DFT results

Within harmonic transition-state theory on RPBE//rev-vdW-DF2, breakdown of Ru(PF₃)₂ already adsorbed on ruthenium (0001) into Ru(PF₃)* and PF₃* (remark: an earlier saddle may be higher) is found to have a log10 of the forward rate constant in s⁻¹ (200 °C) of 9.1, a log10 of the forward rate constant in s⁻¹ (300 °C) of 9.7 and a log10 of the forward rate constant in s⁻¹ (400 °C) of 10.1.
decomposition of adsorbed CH₃OH to adsorbed CH₃ and adsorbed OH on Mo(110) with 7.1 preadsorbed F atoms per nm² (supercell area of 1.12 nm²) was studied in harmonic transition-state theory on RPBE//rev-vdW-DF2 (remark: the barrier may be too high, as the path starts above the reactants' lowest state; the layer rearranges into a higher form than its reference, and a lower one may exist), where its log10 of the forward rate constant in s⁻¹ (200 °C) equals 1.3, its log10 of the forward rate constant in s⁻¹ (300 °C) equals 3.6, its log10 of the forward rate constant in s⁻¹ (400 °C) equals 5.3 and its log10 of the reaction probability per collision from the gas (300 °C, if the layer doesn't block it) equals -13.4.